Computed values

PET-MAD-S 1.6+D3(BJ) (machine-learned potential) run on monoclinic Mo₄S₇Se in Cm finished: shear modulus (Hill average) = 38.64 GPa, Young's modulus (Hill average) = 93.02 GPa, Poisson's ratio (Hill average) = 0.204
DFT (LDA) run on rhombohedral elemental antimony in R-3m, neutral vacancy (Va_Sb), 32-atom simulation cell, with respect to the elemental phases (remark: doubtful: it includes the strain energy of another functional's geometry) finished: formation energy = 1.57 eV [expt.: Sb (rhombohedral, R-3m): vacancy formation energy = 1.4 eV]
DFT (r2SCAN) run on trigonal AgAuPd₂Sn₂ (10-10) surface in P-3m1, 12.1 Å thin film (remark: doubtful: it includes the strain energy of another functional's geometry) finished: surface energy = 0.80 J/m2
DFT (LDA) run on PbGeAs2 in Cm (remark: doubtful: it includes the strain energy of another functional's geometry) finished: formation energy = 0.12 eV/atom
PET-OMat-S (machine-learned potential) run on monoclinic Co₃IrMn₄Si₄ in Pm finished: shear modulus (Hill average) = 80.72 GPa, Young's modulus (Hill average) = 206.9 GPa, highest zone-centre vibration of the computed cell = 436.6 cm⁻¹, energy of mixing from MnCoSi and MnIrSi in the Pnma structure = 9.758 meV/atom, Poisson's ratio (Hill average) = 0.282, longitudinal speed of sound in a polycrystal = 5.842 km/s
DFT (LDA) run on hexagonal AgPbY (10-10) surface in P-62m, 19.6 Å thin film (remark: doubtful: it includes the strain energy of another functional's geometry) finished: surface energy = 1.39 J/m2
HSE06@PBE run on trigonal Mg₂STe₂Zn (11-20) surface in P3m1, 6.5 Å thin film finished: computed band gap = 2.84 eV
rSCAN run on Al2PAs in R3m finished: computed band gap = 1.74 eV
DFT (PBEsol) run on rhombohedral Al₂Ga₃InP₆ in R3 finished: lattice constant a = 6.738 Å, lattice constant c = 19.25 Å
rev-vdW-DF2 run on SrCaCl4 in R-3m finished: formation energy = -2.67 eV/atom
DFT (PBE) run on gold, Ag on a lattice site (Ag_Au), 1 out of 27 finished: lattice constant a = 4.155 Å, mean distance from the doped site to its 12 nearest neighbours = 2.931 Å, change in volume per atom = -0.075 %
RPBE run on body-centered cubic elemental potassium (111) surface, 16.8 Å thin film (remark: doubtful: it includes the strain energy of another functional's geometry) finished: surface energy = 0.11 J/m2 [expt.: K (bcc, Im-3m): mean surface energy = 0.149 J/m²]